Computed values

Crystal & Space group & Theory & Result \\
\hline
NbBS & P-3m1 & r2SCAN+rVV10 & n(Nb 4d) per atom summed over filled states 4.1; n(B 2p) per atom summed over filled states 2.5; n(S 3p) per atom summed over filled states 4.3; band center ε_3p − E$_{F}$ of occupied S states -3.43 eV \\
In1 La1 Pt2 & No. 194 & r²SCAN & n(La 5d) per atom summed over filled states 2.1; band center ε_5d − E$_{F}$ of occupied La states -2.89 eV; n(La 4f) per atom summed over filled states 0.2; band center ε_4f − E$_{F}$ of occupied La states -2.42 eV; n(Pt 5d) per atom summed over filled states 9.0; band center ε_5d − E$_{F}$ of occupied Pt states -3.15 eV \\
LuPtIn & P-62m & r²SCAN & n(Lu 5d) per atom summed over filled states 2.1; band center ε_5d − E$_{F}$ of occupied Lu states -2.84 eV; n(Lu 4f) per atom summed over filled states 14; band center ε_4f − E$_{F}$ of occupied Lu states -5.07 eV; n(Pt 5d) per atom summed over filled states 9.0; band center ε_5d − E$_{F}$ of occupied Pt states -3.50 eV \\
As1 Ba2 O6 Sc1 & No. 225 & r²SCAN & n(As 4p) per atom summed over filled states 1.2; centre of gravity of the occupied As 4p states with respect to the top of the valence band -5.07 eV; n(O 2p) per atom summed over filled states 5.1; centre of gravity of the occupied O 2p states with respect to the top of the valence band -2.03 eV \\
Al5 Ga1 Zn6 & No. 65 & r²SCAN & n(Al 3p) per atom summed over filled states 2.7; band center ε_3p − E$_{F}$ of occupied Al states -4.50 eV \\
Au4 Sc1 Zn6 & No. 187 & r²SCAN & n(Sc 3d) per atom summed over filled states 2.0; band center ε_3d − E$_{F}$ of occupied Sc states -1.98 eV; n(Au 5d) per atom summed over filled states 9.8; band center ε_5d − E$_{F}$ of occupied Au states -5.22 eV; n(Zn 3d) per atom summed over filled states 10; band center ε_3d − E$_{F}$ of occupied Zn states -7.63 eV \\
In4 Pd1 & No. 139 & r²SCAN & n(Pd 4d) per atom summed over filled states 9.3; band center ε_4d − E$_{F}$ of occupied Pd states -3.48 eV; n(In 5s) per atom summed over filled states 1.1; band center ε_5s − E$_{F}$ of occupied In states -5.32 eV; n(In 5p) per atom summed over filled states 1.9; band center ε_5p − E$_{F}$ of occupied In states -2.97 eV \\
Cr1 Mn1 Ta1 Ti1 & No. 216 & r²SCAN & n(Ti 3d) per atom summed over filled states 2.9; band center ε_3d − E$_{F}$ of occupied Ti states -1.80 eV; n(Ta 5d) per atom summed over filled states 4.1; band center ε_5d − E$_{F}$ of occupied Ta states -2.30 eV; n(Cr 3d) per atom summed over filled states 5.2; band center ε_3d − E$_{F}$ of occupied Cr states -1.83 eV \\
La2Au3Zn4Sn & P-4m2 & r²SCAN & n(La 5d) per atom summed over filled states 2.4; band center ε_5d − E$_{F}$ of occupied La states -2.30 eV; n(La 4f) per atom summed over filled states 0.2; band center ε_4f − E$_{F}$ of occupied La states -1.75 eV; n(Au 5d) per atom summed over filled states 9.7; band center ε_5d − E$_{F}$ of occupied Au states -4.92 eV \\
As3 La4 Se1 & No. 47 & r2SCAN+rVV10 & n(La 5d) per atom summed over filled states 1.9; n(La 4f) per atom summed over filled states 0.2; band center ε_4f − E$_{F}$ of occupied La states -2.16 eV; n(As 4s) per atom summed over filled states 1.5; band center ε_4s − E$_{F}$ of occupied As states -10.34 eV; n(As 4p) per atom summed over filled states 3.8 \\
Al2 La6 Se14 Si1 & No. 143 & r2SCAN+rVV10 & n(La 5d) per atom summed over filled states 1.8; n(La 4f) per atom summed over filled states 0.2; centre of gravity of the occupied La 4f states with respect to the top of the valence band -1.42 eV; n(Al 3p) per atom summed over filled states 1.7; n(Si 3p) per atom summed over filled states 2.3; n(Se 4p) per atom summed over filled states 4.6 \\
Ba2 Ge1 Ni1 & No. 160 & r2SCAN+rVV10 & n(Ge 4p) per atom summed over filled states 3.8; band center ε_4p − E$_{F}$ of occupied Ge states -2.05 eV \\
Ce1 N4 Sr2 Th1 & No. 10 & r²SCAN & n(Th 5f) per atom summed over filled states 0.7; centre of gravity of the occupied Th 5f states with respect to the top of the valence band -1.12 eV; n(N 2p) per atom summed over filled states 4.2; centre of gravity of the occupied N 2p states with respect to the top of the valence band -1.33 eV \\
La2Au5Al5 & Pmmm & r²SCAN & n(La 5d) per atom summed over filled states 2.2; band center ε_5d − E$_{F}$ of occupied La states -2.63 eV; n(La 4f) per atom summed over filled states 0.2; band center ε_4f − E$_{F}$ of occupied La states -2.19 eV; n(Au 5d) per atom summed over filled states 9.6; band center ε_5d − E$_{F}$ of occupied Au states -5.47 eV \\
Ni3PdPt3 & R-3 & r²SCAN & n(Ni 3d) per atom summed over filled states 8.7; band center ε_3d − E$_{F}$ of occupied Ni states -2.19 eV; n(Pd 4d) per atom summed over filled states 9.3; band center ε_4d − E$_{F}$ of occupied Pd states -3.15 eV; n(Pt 5d) per atom summed over filled states 9.0; band center ε_5d − E$_{F}$ of occupied Pt states -3.50 eV \\
Co6 Sn5 Y3 & No. 71 & r²SCAN & n(Y 4d) per atom summed over filled states 2.2; band center ε_4d − E$_{F}$ of occupied Y states -2.51 eV; n(Co 3d) per atom summed over filled states 7.8; band center ε_3d − E$_{F}$ of occupied Co states -2.23 eV; n(Sn 5s) per atom summed over filled states 1.4; band center ε_5s − E$_{F}$ of occupied Sn states -7.99 eV \\